| crystal | symmetry | system | method | remark | result |
|---|---|---|---|---|---|
| TaPt2S2Se4 | Cm | sheet, 1 layer | v2-sregTM | doubtful | work function 4.82 eV |
| Rb$_2$NbCl$_6$ | #225 | neutral Nb interstitial, 36-atom cell, from the pure elements | r2SCAN | - | formation energy 2.59 eV |
| AlB2-type chromium diboride | - | Ti replacing Cr, 1 in 8 | HSE06 | doubtful: it includes the strain energy of another functional's geometry | substitution energy -2.58 eV |
| Mg$_2$MnNi$_3$ | #194 | (10$\bar{1}$0)-oriented surface, 12.7 Å film | r2SCAN | - | work function 3.96 eV |
| MoIr3 | P63/mmc | Ca substituting for Ir, 1 in 18 | HSE06 | - | substitution energy 3.22 eV |
| Ti2PdS6 | P-1 | sheet, 1 layer | HSE12 | - | calculated band gap 1.37 eV |
| HfZr$_4$C$_5$ | #12 | Ti replacing Zr (site 1 of 2), 1 in 12 | HSE06 | - | substitution energy 0.53 eV |
| CrMnRuAs | #216 | - | PET-OMat-S (machine-learned potential) | - | lowest optical phonon at the zone centre (negative if imaginary) 189.1 cm⁻¹ |
| Ir4CuAl2Ga | Fmm2 | - | r²SCAN+SOC | - | density of states within about 0.4 eV of the Fermi level 0.384 states/eV per atom |
| ZnP2O4H4 | Pmma | - | optB88-vdW | - | calculated widest gap near the Fermi level 4.202 eV; calculated gap between filled and empty levels 4.202 eV |
| Mg$_2$GeSiN$_4$ | #31 | Fe replacing Si, 1 in 4 | r²SCAN+rVV10 | - | net spin moment of the cell 4 μB; largest spin moment on one atom 3.039 μB |
| MnV$_2$Co$_6$Ge$_3$ | #71 | - | r²SCAN+rVV10 | doubtful: it includes the strain energy of another functional's geometry | energy of mixing from MnCo2Ge and VCo2Ge in the Fm-3m structure -20.61 meV/atom |